Calculated properties

monoclinic SnHgSe$_2$ [Cm, No. 8] by DFT-LDA → density of states within about 0.2 eV of the Fermi level 0.233 states/eV per atom, mean Fermi velocity 5.540 10⁵ m/s
cubic Pb$_2$MgReO$_6$ [Fm$\bar{3}$m, No. 225] by DFT (PBEsol) → density of states within about 0.2 eV of the Fermi level 0.366 states/eV per atom
fcc elemental gallium by DFT-LDA → density of states within about 0.2 eV of the Fermi level 0.397 states/eV per atom, mean Fermi velocity 15.68 10⁵ m/s
tetragonal TaW$_4$ [I4/m, No. 87] by DFT (PBEsol) → density of states within about 0.2 eV of the Fermi level 0.373 states/eV per atom, shear modulus (Hill average) 138.8 GPa, Young's modulus (Hill average) 360.6 GPa, elastic constant C11 487.7 GPa, elastic constant C12 212.4 GPa, elastic constant C13 196.4 GPa [expt.: Ta0.2W0.8 (alloy, Im-3m): Young's modulus = 321 GPa (polycrystal, powder metallurgy, read from smoothed curve)]
tetragonal Ba$_2$Pt$_3$CuSn$_4$ [P$\bar{4}$m2, No. 115], uniaxial [001] strain of +3% by hybrid DFT (HSE06) → density of states within about 0.2 eV of the Fermi level 0.426 states/eV per atom, energy relative to the unstrained cell 4.971 meV/atom, uniaxial stress, positive in tension 2.275 GPa
triclinic Cu$_2$HPTe$_4$ [P1, No. 1] by DFT-LDA (remark: doubtful) → density of states within about 0.2 eV of the Fermi level 0.094 states/eV per atom
tetragonal Au$_2$In$_4$Pb [I4mm, No. 107] by DFT (PBEsol) → density of states within about 0.2 eV of the Fermi level 0.444 states/eV per atom
hexagonal LuNi$_5$ [P6/mmm, No. 191], uniaxial [0001] strain of +2% by DFT (r2SCAN) → density of states within about 0.2 eV of the Fermi level 0.743 states/eV per atom, spin polarisation near the Fermi level -53.39 %, largest spin moment on one atom 0.467 μB